DFT results

Zn2Al7 [No. 162] by rMS-RPBEl (remark: doubtful) => density of states within about 0.4 eV of the Fermi energy 0.331 states/eV per atom
HfVMnSi2 [No. 12] by r²SCAN => density of states within about 0.4 eV of the Fermi energy 0.610 states/eV per atom, near-EF spin polarization -18.26 %, GH 94.09 GPa, polycrystalline Young's modulus (Hill) 234.6 GPa, largest single-site spin moment (m_max) 0.862 μ_B, Voigt-Reuss-Hill Poisson ratio ν_VRH 0.247
LaPdZnGe2 [No. 119] by r2SCAN+SOC => density of states within about 0.4 eV of the Fermi energy 0.245 states/eV per atom
TiTaCo2Al4 [No. 99], point defect V_Ti^{×}, periodic cell with 32 atoms by r²SCAN => density of states within about 0.4 eV of the Fermi energy 0.660 states/eV per atom